DFT results

monoclinic hafnia, substitutional Y impurity at the Hf site paired with a substitutional W impurity at the Hf site, charge -1, spin 1, about C1 symmetry, nucleus: O with 2 Hf at 2.04 to 2.10 Å and 1 W at 2.07 Å, 2.07 Å from the atom with the most spin by PBEsol on HSE06 geometries → isotropic ¹⁷O hyperfine coupling a 3.09 MHz, axial ¹⁷O hyperfine coupling b (A∥ = a + 2b) -2.64 MHz, quadrupole coupling eQVzz/h of ¹⁷O -2.75 MHz, net spin on the atom (in its Voronoi cell) 0.089 electrons
α-Al2O3 (R-3c), Hf on Al's site next to Hf on Al's site, charge 0, spin 1, about Ci symmetry, nucleus: O with 3 Al at 1.84 to 2.11 Å and 1 Hf at 2.11 Å, 2.11 Å from the atom with the most spin, mean of 2 alike by HSE06 (remark: the ground state is unsure) → isotropic ¹⁷O hyperfine coupling a -1.63 MHz, axial ¹⁷O hyperfine coupling b (A∥ = a + 2b) -2.19 MHz, quadrupole coupling eQVzz/h of ¹⁷O 2.68 MHz, field-gradient asymmetry η 0.55, net spin on the atom (in its Voronoi cell) 0.053 electrons, net p spin on the atom (in its PAW sphere) 0.012 electrons
monoclinic zirconium dioxide, substitutional Zn impurity at the Zr site, charge -1, spin 1/2, about C1 symmetry, nucleus: O with 1 Zn at 2.00 Å and 2 Zr at 2.02 to 2.08 Å, 2.72 Å from the atom with the most spin by DD-PBE0 on HSE06 geometries (remark: this charge is never the stable one) → isotropic ¹⁷O hyperfine coupling a -9.29 MHz, axial ¹⁷O hyperfine coupling b (A∥ = a + 2b) -6.22 MHz, quadrupole coupling eQVzz/h of ¹⁷O -1.86 MHz, net spin on the atom (in its Voronoi cell) 0.035 electrons
magnesia (MgO), substitutional Na impurity at the Mg site paired with a substitutional N impurity at the O site, charge +3, spin 1/2, about C1 symmetry, nucleus: O with 6 Mg at 1.88 to 2.21 Å, 3.13 Å from the atom with the most spin by r²SCAN on HSE06 geometries (remark: in a test radical the isotropic part was over 25% off the all-electron value) → isotropic ¹⁷O hyperfine coupling a -1.50 MHz, axial ¹⁷O hyperfine coupling b (A∥ = a + 2b) -1.22 MHz